compound  system  functional  remark  result
(101) surface of α-cristobalite SiO2 with 4.9 Q³ silanols/nm²  band of the O-H stretch of weakly hydrogen-bonded OH bonded to Si (the higher in wavenumber of 2 such; 2 modes per cell) at the reacting site before the step O-H* + BCl3 → O-BCl2* + HCl, cell covering 1.6 square nanometres  rev-vdW-DF2  such values missed their lab check in r2SCAN+rVV10  harmonic wavenumber (intensity-weighted mean) 3622 cm-1
β-Si3N4(0001) functionalized with NH2 at 6.0/nm² and NH at 6.0/nm²  band of the scissor of NH2 bonded to Si (one mode per cell) at the reacting site after the step N-HfCl3* + N2H4 → N-HfCl2(NHNH2)* + HCl (earlier: HfCl4 binds at N-H and loses Cl as HCl), cell covering 1.5 square nanometres  rev-vdW-DF2  such values missed their lab check in r2SCAN+rVV10; the product may have lower forms  harmonic wavenumber 1532 cm-1